Computed values

When Mg3SeS2 (Pm) is calculated with r2SCAN+rVV10 (remark: doubtful: it includes the strain energy of another functional's geometry), the formation energy referenced to the R3m phases of MgSe and MgS is 7.664 meV atom⁻¹.